## InGeSb (space group P6_3mc)
GGA-PBEsol results
theoretical E_g: 0.00 eV